First-principles data

A Hf vacancy in o-hafnium dioxide in Pca2₁ (charge -1, spin 1/2, about C1 symmetry, nucleus: O with 1 O at 1.32 Å and 1 Hf at 2.40 Å, part of the defect and with the most spin) was studied in PBEsol on HSE06 geometries (remark: the state is in doubt; the electron may be partly the host's own), where its isotropic ¹⁷O HFCC equals -25.8 MHz, its anisotropic part b of the ¹⁷O hyperfine interaction (A∥ = a_iso + 2b) equals -89.9 MHz, its ¹⁷O quadrupolar coupling constant C_Q equals 15.3 MHz and its local spin population from Voronoi analysis equals 0.538 electrons.